| Crystal | Symmetry | Case | Method | Remark | Result | experimental value |
|---|---|---|---|---|---|---|
| trigonal ZrPt$_{2}$O$_{6}$ | P-31m | - | SCAN | - | E$_{form}$ -1.73 eV/atom | - |
| cubic ZrO$_{2}$ | Fm-3m | - | MS-PBEl | - | theoretical bandgap 3.70 eV | band gap = 5.8 eV (cubic fluorite, indirect) |
| rhombohedral CdZn$_{3}$Se$_{4}$ | R3m | at 3 GPa | GGA-PBEsol | without LO-TO splitting | maximum zone-center phonon frequency (no LO-TO splitting) 249 cm^-1 | - |
| trigonal Mg$_{2}$Al$_{2}$Se$_{5}$ | P-3m1 | - | HSE06+D3 | without LO-TO splitting | maximum zone-center phonon frequency (no LO-TO splitting) 486 cm^-1 | - |
| AgGa2AsSe2 | I-4m2 | - | PET-OMat-S (machine-learned potential) | without LO-TO splitting | maximum zone-center phonon frequency (no LO-TO splitting) 255 cm^-1 | - |
| Hf5BN4 | I4/m | at 6 GPa | WC | - | density of electronic states g(E) within roughly 0.2 eV on either side of the Fermi level 0.251 states/eV per atom | - |
| orthorhombic Fr$_{2}$Cs$_{2}$CuBr$_{3}$ | Cmmm | - | r²SCAN | doubtful | directionally averaged hole effective mass (harmonic mean) 2.026 m₀ | - |
| hexagonal MnFe | P-6m2 | - | LDA | - | density of electronic states g(E) within roughly 0.2 eV on either side of the Fermi level 1.081 states/eV per atom; mean Fermi speed 3.717 10⁵ m/s | - |
| monoclinic InAl$_{3}$N$_{2}$As$_{2}$ | Cm | - | r²SCAN | - | mean atomic volume 16.8 Å^3/atom | - |
| rhombohedral Cd$_{3}$ZnSe$_{4}$ | R3m | same cell size and shape as Cd$_{3}$ZnS$_{4}$ | HSE | - | theoretical smallest valence-to-conduction band gap at the same k-point 1.897 eV | - |
| Zr2PdCu | P4/mmm | - | r2SCAN+rVV10 | doubtful: it includes the strain energy of another functional's geometry | E$_{form}$ -0.36 eV/atom | - |
| tetragonal BaNi$_{2}$P$_{2}$ | I4/mmm | at 1.5 GPa | GGA-PBEsol | - | mean atomic volume 17.3 Å^3/atom | - |
| tetragonal Pt$_{8}$Cu$_{2}$ZnHg | I4/mmm | - | r²SCAN | - | E$_{form}$ -0.14 eV/atom | - |
| orthorhombic SrAg$_{2}$GeSi | Fmm2 | - | r²SCAN | - | density of electronic states g(E) within roughly 0.4 eV on either side of the Fermi level 0.304 states/eV per atom | - |
| tetragonal Ca$_{4}$GeAs | P4/mmm | - | HSE | - | density of electronic states g(E) within roughly 0.2 eV on either side of the Fermi level 0.369 states/eV per atom | - |
| monoclinic Re$_{2}$MoS$_{5}$Se | Cm | - | r2SCAN+D3(BJ) | - | directionally averaged hole effective mass (harmonic mean) 1.608 m₀ | - |